{"compound": "Ti2W3C3", "space_group": "R-3m", "system": "(10-17) surface", "method": "r2SCAN meta-GGA", "surface energy γ [J/m2]": 1.98}
{"compound": "Y2BiSe", "space_group": "P63/mmc", "system": "(21-30) surface", "method": "r2SCAN meta-GGA", "surface energy γ [J/m2]": 0.84}
{"compound": "MnFe3PtB4(112)", "space_group": "P4_2mc", "method": "r2SCAN meta-GGA", "surface energy γ [J/m2]": 2.00}
{"compound": "hexagonal-diamond germanium(21-30)", "space_group": "P6_3/mmc", "method": "r2SCAN meta-GGA", "surface energy γ [J/m2]": 1.03, "measured": "Ge (Fd-3m): surface energy = 1.06 J/m² ({111} implied)"}
{"compound": "VO2(B)", "space_group": "C2/m", "system": "(001) surface", "method": "r2SCAN meta-GGA", "surface energy γ [J/m2]": 0.58}
{"compound": "FePO4", "space_group": "P-1", "system": "(001) surface", "method": "r2SCAN meta-GGA", "surface energy γ [J/m2]": 0.24}
{"compound": "Na2HgSn(111)", "space_group": "Cmcm", "method": "r²SCAN+rVV10", "surface energy γ [J/m2]": 0.49}
{"compound": "Sr2O(O3)", "space_group": "Cm", "system": "(010) surface", "method": "r2SCAN meta-GGA", "surface energy γ [J/m2]": 0.77}
{"compound": "YCrCoSi2", "space_group": "P4/nmm", "system": "(104) surface", "method": "r2SCAN meta-GGA", "surface energy γ [J/m2]": 1.86}
{"compound": "TaNb7Mn16Sn8(001)", "space_group": "I4mm", "method": "r2SCAN meta-GGA", "surface energy γ [J/m2]": 1.36}
{"compound": "molybdenum monocarbide(105)", "space_group": "I4_1md", "method": "r2SCAN meta-GGA", "surface energy γ [J/m2]": 3.46}
{"compound": "Hf2ZrNi9(10-12)", "space_group": "P6_3/mmc", "system": "no spin", "method": "r2SCAN meta-GGA", "surface energy γ [J/m2]": 2.48}